Computed values

## gas-phase dissociative electron attachment e⁻ + SnMe3F → SnMe2F⁻ + CH3
r2SCAN-D4//ωB97X-D3(BJ) results
remark: not checked against measurements
E_th (thermochemical, 0 K): 0.65 eV

## the gas-phase dissociative ionization e⁻ + InMe(Me-amd) → In(Me-amd) + CH3⁺ + 2 e⁻, Me-amd: N,N'-dimethylacetamidinato
B2GP-PLYP-D3(BJ)//ωB97X-D3(BJ) results
remark: not checked against measurements
E_th (thermochemical, 0 K): 10.57 eV

## gas-phase DI process e⁻ + Bi(SiH3)3 → 2e⁻ + Bi(SiH3)2⁺ + SiH3
CCSD(T)//ωB97X-D3(BJ) results
remark: not checked against measurements
E_th (thermochemical, 0 K): 9.65 eV

## dissociative attachment process e + BCl(PH3) → Cl + B(PH3)⁻ in the gas phase
r2SCAN-D4//ωB97X-D3(BJ) results
remark: not checked against measurements; a ground state's spin is unsure; the neutral has a lower form
E_th (thermochemical, 0 K): 3.63 eV

## gas-phase dissociative electron attachment e⁻ + PH2(NHtBu) → PH(NHtBu) + H⁻
PBE0-D3(BJ)//ωB97X-D3(BJ) results
remark: not checked against measurements
E_th (thermochemical, 0 K): 2.45 eV

## the gas-phase ion-pair formation e⁻ + Ta(NtBu)(NMe2) → Ta(NMe2)⁻ + NtBu⁺ (rearranged) + e⁻
PBE0-D3(BJ)//ωB97X-D3(BJ) results
remark: not checked against measurements
E_th (thermochemical, 0 K): 11.46 eV

## gas-phase dissociative electron attachment e⁻ + MoMe(CO)2 → MoMe(CO)⁻ + CO
ωB97M-V//ωB97X-D3(BJ) results
remark: not checked against measurements; a ground state's spin is unsure
E_th (thermochemical, 0 K): 0.66 eV

## gas-phase dissociative electron attachment e⁻ + GeH(OMe) → GeH + OCH3⁻
ωB97M-V//ωB97X-D3(BJ) results
remark: not checked against measurements
E_th (thermochemical, 0 K): 2.26 eV

## dissociative attachment process e + PbBr2 → Br + PbBr⁻ in the gas phase
B2GP-PLYP-D3(BJ)//ωB97X-D3(BJ) results
remark: not checked against measurements
E_th (thermochemical, 0 K): 1.68 eV

## reaction Si(O)H(OH)(g) + e⁻ → Si(O)H(g) + OH⁻(g)
ωB97M-V//ωB97X-D3(BJ) results
remark: not checked against measurements
E_th (thermochemical, 0 K): 3.71 eV

## dissociative attachment process e + CHClBr2 → Cl + CHBr2⁻ in the gas phase
B2GP-PLYP-D3(BJ)//ωB97X-D3(BJ) results
remark: not checked against measurements
E_th (thermochemical, 0 K): 1.49 eV

## ionizing collision of an electron with a free SiH2BrI molecule producing SiH2Br + I⁺ + 2e
r2SCAN-D4//ωB97X-D3(BJ) results
remark: not checked against measurements
E_th (thermochemical, 0 K): 13.41 eV

## the gas-phase ion-pair formation e⁻ + MoHCl2 → MoHCl⁺ (rearranged) + Cl⁻ + e⁻
r2SCAN-D4//ωB97X-D3(BJ) results
remark: not checked against measurements
E_th (thermochemical, 0 K): 8.78 eV

## gas-phase ion-pair formation e⁻ + SiH2(OEt)2 → SiH2(OEt)⁻ + OEt⁺ (rearranged) + e⁻
ωB97M-V//ωB97X-D3(BJ) results
remark: not checked against measurements
E_th (thermochemical, 0 K): 9.89 eV

## gas-phase dissociative electron attachment e⁻ + dmae → (CH3)2NCH2CH2 + O⁻, parent molecule: 2-dimethylaminoethoxyl radical
B2GP-PLYP-D3(BJ)//ωB97X-D3(BJ) results
remark: not checked against measurements
E_th (thermochemical, 0 K): 2.44 eV

## gas-phase dissociative ionization e⁻ + BMeBr2 → BBr2 + CH3⁺ + 2 e⁻
PBE0-D3(BJ)//ωB97X-D3(BJ) results
remark: not checked against measurements
E_th (thermochemical, 0 K): 14.36 eV

## Nb–F bond cleavage on electron attachment to gas-phase NbF giving F⁻ and neutral Nb
r2SCAN-D4//ωB97X-D3(BJ) results
remark: not checked against measurements
E_th (thermochemical, 0 K): 2.55 eV

## the gas-phase dissociative electron attachment e⁻ + ZnEtF → ZnEt + F⁻
r2SCAN-D4//ωB97X-D3(BJ) results
remark: not checked against measurements
E_th (thermochemical, 0 K): 2.15 eV

## gas-phase dissociative ionization e⁻ + BMe2(OAc) → BMe2⁺ + OAc + 2 e⁻
B2GP-PLYP-D3(BJ)//ωB97X-D3(BJ) results
remark: not checked against measurements
E_th (thermochemical, 0 K): 11.60 eV

## ion-pair production in the gas phase (e + CO(OH)2 → HOCO⁺ + OH⁻ + e), parent molecule: carbonic acid
r2SCAN-D4//ωB97X-D3(BJ) results
remark: not checked against measurements
E_th (thermochemical, 0 K): 11.15 eV

## the gas-phase dissociative ionization e⁻ + HfCl(OH)2 → HfCl(OH)⁺ + OH + 2 e⁻
CCSD(T)//ωB97X-D3(BJ) results
remark: not checked against measurements
E_th (thermochemical, 0 K): 12.69 eV

## gas-phase ion-pair formation e⁻ + Ta(O)H(OiPr)2 → Ta(O)H(OiPr)⁻ + OiPr⁺ (rearranged) + e⁻
B2GP-PLYP-D3(BJ)//ωB97X-D3(BJ) results
remark: not checked against measurements
E_th (thermochemical, 0 K): 10.18 eV

## gas-phase dissociative electron attachment e⁻ + InMe2(iPr) → InMe(iPr) + CH3⁻
B2GP-PLYP-D3(BJ)//ωB97X-D3(BJ) results
remark: not checked against measurements
E_th (thermochemical, 0 K): 2.63 eV

## SnH2(CF3)⁺ formation from gas-phase SnH3(CF3) (e⁻ + SnH3(CF3) → SnH2(CF3)⁺ + H + 2e⁻)
B2GP-PLYP-D3(BJ)//ωB97X-D3(BJ) results
remark: not checked against measurements
E_th (thermochemical, 0 K): 11.15 eV